DFT results

Compound	Symmetry	Method	Bulk modulus [GPa]
AlBi2In	#38	MACE-MPA-0 (machine-learned potential)	34
C7H7BrO4	P-1	rVV10	15